We ran r²SCAN+DMFT at 600 K with a fixed double counting on ScCo2In [Fm-3m] (double counting: fixed, bands: r2scan, kelvin: 600) and found that its resistivity's change with a tenth of the assumed scattering rate is 86 %.

When Nb3MnFe4Sb4 [P-43m] (double counting: fixed, bands: r2scan, kelvin: 600) is calculated with r²SCAN+DMFT at 600 K with a fixed double counting, the resistivity's change with a tenth of the assumed scattering rate is 27 % and the paramagnet's electronic thermal conductivity at 600 K by DMFT is 2.1 W/(m K).

When rutile VO2 [P42/mnm] (double counting: following, bands: r2scan, kelvin: 600) is calculated with r²SCAN+DMFT at 600 K, the resistivity's change with a tenth of the assumed scattering rate is 43 % and the paramagnet's electronic thermal conductivity at 600 K by DMFT is 8.5 W/(m K).

We ran r²SCAN+DMFT at 600 K with U = 6.2 eV and J = 0.8 eV on Bi4Ru3IrO14 [R-3m] (u: 6.2, j: 0.8, double counting: following, bands: r2scan, kelvin: 600) and found that its resistivity's change with a tenth of the assumed scattering rate is 9 % and its paramagnet's electronic thermal conductivity at 600 K by DMFT is 2.9 W/(m K).

We ran r²SCAN+DMFT at 600 K with a fixed double counting on Ta7Fe17Ga8 [I4mm] (double counting: fixed, bands: r2scan, kelvin: 600) and found that its resistivity's change with a tenth of the assumed scattering rate is 33 % and its paramagnet's electronic thermal conductivity at 600 K by DMFT is 2.3 W/(m K).

When ScMnCo4Al2 [P4/mmm] (double counting: fixed, bands: r2scan, kelvin: 600) is calculated with r²SCAN+DMFT at 600 K with a fixed double counting, the resistivity's change with a tenth of the assumed scattering rate is 28 % and the paramagnet's electronic thermal conductivity at 600 K by DMFT is 6.3 W/(m K).

When SrLaNiO4 [I4mm] (u: 10.0, j: 1.09, double counting: following, bands: r2scan, kelvin: 600) is calculated with r²SCAN+DMFT at 600 K with U = 10 eV and J = 1.09 eV, the resistivity's change with a tenth of the assumed scattering rate is 24 % and the paramagnet's electronic thermal conductivity at 600 K by DMFT is 3.9 W/(m K).

When Fe4AsTe3 [P-43m] (double counting: fixed, bands: r2scan, kelvin: 600) is calculated with r²SCAN+DMFT at 600 K with a fixed double counting, the resistivity's change with a tenth of the assumed scattering rate is 3 %, the paramagnet's power factor at 600 K by DMFT is 0.2 μW/(cm K²) and the paramagnet's electronic thermal conductivity at 600 K by DMFT is 4.6 W/(m K).

We ran r²SCAN+DMFT at 600 K with a fixed double counting on Cr2Rh4Ga7 [R-3m] (double counting: fixed, bands: r2scan, kelvin: 600) and found that its resistivity's change with a tenth of the assumed scattering rate is 12 %, its paramagnet's power factor at 600 K by DMFT is 2.9 μW/(cm K²) and its paramagnet's electronic thermal conductivity at 600 K by DMFT is 10.7 W/(m K).

When IrV2O6 [P21/c] (double counting: following, bands: r2scan, kelvin: 600) is calculated with r²SCAN+DMFT at 600 K, the resistivity's change with a tenth of the assumed scattering rate is 45 % and the paramagnet's electronic thermal conductivity at 600 K by DMFT is 2.7 W/(m K).

We ran r²SCAN+DMFT at 600 K with a fixed double counting on Mn4Al3Si5 [P2] (double counting: fixed, bands: r2scan, kelvin: 600) and found that its resistivity's change with a tenth of the assumed scattering rate is 54 %.

We ran r²SCAN+DMFT at 600 K with a fixed double counting on Co2As [Amm2] (double counting: fixed, bands: r2scan, kelvin: 600) and found that its resistivity's change with a tenth of the assumed scattering rate is 43 % and its paramagnet's electronic thermal conductivity at 600 K by DMFT is 11.3 W/(m K).

We ran r²SCAN+DMFT at 600 K with a fixed double counting on Mn2Co4AlSi [R-3m] (double counting: fixed, bands: r2scan, kelvin: 600) and found that its resistivity's change with a tenth of the assumed scattering rate is 22 %, its paramagnet's power factor at 600 K by DMFT is 0.1 μW/(cm K²) and its paramagnet's electronic thermal conductivity at 600 K by DMFT is 8.4 W/(m K).

We ran r²SCAN+DMFT at 600 K with a fixed double counting on Ba2Mn3GaAs4 [C222] (double counting: fixed, bands: r2scan, kelvin: 600) and found that its resistivity's change with a tenth of the assumed scattering rate is 0.00 %, its paramagnet's power factor at 600 K by DMFT is 4.3 μW/(cm K²) and its paramagnet's electronic thermal conductivity at 600 K by DMFT is 1.5 W/(m K).

We ran r²SCAN+DMFT at 600 K with a fixed double counting on MnFe3 [Fm-3m] (double counting: fixed, bands: r2scan, kelvin: 600) and found that its resistivity's change with a tenth of the assumed scattering rate is 7 %, its paramagnet's power factor at 600 K by DMFT is 0.0 μW/(cm K²) and its paramagnet's electronic thermal conductivity at 600 K by DMFT is 16.6 W/(m K).

When RuVO4 [P-421m] (double counting: following, bands: r2scan, kelvin: 600) is calculated with r²SCAN+DMFT at 600 K, the resistivity's change with a tenth of the assumed scattering rate is 40 % and the paramagnet's electronic thermal conductivity at 600 K by DMFT is 2.7 W/(m K).